Calculations on a neutral Ga-on-Ti antisite in TiGa3 (Pm-3m) (32-atom cell, Ga-rich) with SevenNet-0 (machine-learned potential) yield a formation energy of 0.83 eV.
With PET-OMat-S (machine-learned potential), we obtain for a neutral vacancy on the silicon sublattice (site 3 of 5) in ordered Sn0.375Si0.625 (R3m) (32-atom cell, Si-rich) a formation energy of 1.83 eV.
Calculations on neutral gallium on the antimony site in CuAu-ordered In0.5Ga0.5Sb (P-4m2) (32-atom cell, from the pure elements) with DFT-PBEsol (remark: doubtful) yield a formation energy of 0.79 eV.
With DFT-PBE, we obtain for a neutral vacancy on the hafnium sublattice in HfN (P63/mmc) (under +1% of biaxial strain in the (0001) plane, 36-atom cell, Hf-rich) (remark: doubtful: it includes the strain energy of another functional's geometry) a formation energy of 3.56 eV.
With PET-MAD-S 1.6 (machine-learned potential), we obtain for a neutral vacancy on the germanium sublattice (next to 3 Co and 6 Ti) in Co3Ti3Ge2Si (P3) (27-atom cell, from the pure elements) a formation energy of 2.91 eV.
With RPBE, we obtain for a neutral vacancy on the sulfur sublattice (site 4 of 8) in ordered ZrW0.5Mo0.5S4 (P3m1) (36-atom cell, from the pure elements) (remark: doubtful: it includes the strain energy of another functional's geometry) a formation energy of 3.04 eV.
Calculations on a neutral vacancy on the oxygen sublattice (site 1 of 2) in paramelaconite (Cu4O3) (28-atom cell, Cu-rich) with SevenNet-0 (machine-learned potential) yield a formation energy of 0.74 eV.
With PET-OMAD-S (machine-learned potential), we obtain for a neutral vacancy on the nitrogen sublattice (next to 6 W) in W2TaN3 (P-6m2) (24-atom cell, from the pure elements) a formation energy of 0.63 eV.
Calculations on a neutral Ta vacancy (site 2 of 2) in Ta3NbC4 (P-6m2) (32-atom cell, from the pure elements) with MS2 (remark: doubtful: it includes the strain energy of another functional's geometry) yield a formation energy of 4.06 eV.
With SevenNet-l3i5 (machine-learned potential), we obtain for a neutral native zinc interstitial in ordered Cd0.5Zn0.5O (P-4m2) (32-atom cell, from the pure elements) a formation energy of 1.06 eV.
With SevenNet-l3i5 (machine-learned potential), we obtain for a neutral Se-on-S antisite (site 2 of 3) in Cd5S3SeTe (Cm) (30-atom cell, from the pure elements) a formation energy of -0.01 eV.
Calculations on a neutral vacancy on the molybdenum sublattice in Al2Mo (P4/mmm) (under +0.75% of biaxial strain in the (001) plane, 48-atom cell, Mo-rich) with DFT-PBE yield a formation energy of 1.82 eV.
Calculations on a neutral Al vacancy (site 5 of 5) in Al5N2PAs2 (R3m) (30-atom cell, from the pure elements) with DFT-PBE (remark: doubtful) yield a formation energy of 2.35 eV.
Calculations on neutral zinc on the magnesium site (site 2 of 3) in ordered Mg0.375Zn0.625O (P3m1) (48-atom cell, from the pure elements) with SevenNet-0 (machine-learned potential) yield a formation energy of 2.38 eV.
With DFT-PBE, we obtain for a neutral vacancy on the indium sublattice in InAgSeTe (I212121) (32-atom cell, from the pure elements) (remark: doubtful) a formation energy of 2.71 eV.
With DFT-PBE, we obtain for a neutral vacancy on the oxygen sublattice (next to 2 Hf and 1 Sn) in SnTiHf2O8 (Immm) (24-atom cell, from the pure elements) (remark: doubtful: it includes the strain energy of another functional's geometry) a formation energy of 4.44 eV.
Calculations on a neutral vacancy on the molybdenum sublattice (next to 4 Mo and 4 W) in ordered W0.5Mo0.5 (C2/m) (24-atom cell, Mo-rich) with PET-OMat-S (machine-learned potential) yield a formation energy of 3.26 eV.
With DFT-PBE, we obtain for a neutral vacancy on the carbon sublattice (site 2 of 2) in ordered Ge2.5Si0.5C (P3m1) (32-atom cell, from the pure elements) (remark: doubtful: it includes the strain energy of another functional's geometry) a formation energy of -2.20 eV.
Calculations on a neutral native silicon interstitial in FeB-type HfSi (Pnma) (32-atom cell, Hf-rich) with DFT-PBEsol yield a formation energy of 6.13 eV.
With DFT (LDA), we obtain for neutral aluminum on the indium site in ordered In0.5Al0.5Sb (P3m1) (36-atom cell, from the pure elements) (remark: doubtful: it includes the strain energy of another functional's geometry) a formation energy of -0.08 eV.
Calculations on neutral interstitial oxygen in PtK2C2 (P-3m1) (30-atom cell, from the pure elements) with SCAN (remark: doubtful: it includes the strain energy of another functional's geometry) yield a formation energy of -0.56 eV.
With PET-OMat-S (machine-learned potential), we obtain for neutral vanadium on the molybdenum site in MoVB4 (Pmmm) (24-atom cell, from the pure elements) a formation energy of -1.32 eV.
Calculations on neutral cadmium on the zinc site (site 1 of 3) in Zn3Cd2MgO6 (Cm) (36-atom cell, from the pure elements) with r²SCAN+rVV10 yield a formation energy of 1.12 eV.
With DFT-PBEsol, we obtain for neutral aluminum on the indium site (site 1 of 3) in Al3In3As2Sb4 (P3m1) (48-atom cell, from the pure elements) a formation energy of -0.15 eV.
With DFT-PBE, we obtain for neutral gallium on the aluminum site (site 3 of 5) in Al5GaN6 (Cm) (36-atom cell, from the pure elements) a formation energy of 1.91 eV.
Calculations on a neutral vacancy on the indium sublattice (site 2 of 2) in a sheet of In2BiSbTe6 (20-atom cell, from the pure elements) with PET-OMat-S+D3(BJ) (machine-learned potential) yield a formation energy of 1.42 eV.
With DFT-PBE, we obtain for a neutral Ca vacancy in CaZnF4 (I41/a) (24-atom cell, from the pure elements) a formation energy of 13.39 eV.
With PET-OMAD-S (machine-learned potential), we obtain for a neutral native indium interstitial in In3SbBi2 (Pmm2) (24-atom cell, from the pure elements) a formation energy of 0.79 eV.
With DFT-r2SCAN, we obtain for a neutral Th vacancy in Th2N2Se (I4/mmm) (25-atom cell, from the pure elements) a formation energy of 12.81 eV.
With DFT-PBEsol, we obtain for a neutral vacancy on the oxygen sublattice (site 1 of 2) in NbO2 (I41/a) (24-atom cell, Nb-rich) a formation energy of 1.92 eV.
With RPBE, we obtain for neutral titanium on the zirconium site in TiZrCSe (R3m) (28-atom cell, from the pure elements) (remark: doubtful: it includes the strain energy of another functional's geometry) a formation energy of 0.07 eV.
With LAK, we obtain for a neutral vacancy on the cobalt sublattice (site 3 of 3) in Al2NiCo (Imm2) (24-atom cell, from the pure elements) (remark: doubtful: it includes the strain energy of another functional's geometry) a formation energy of 1.13 eV.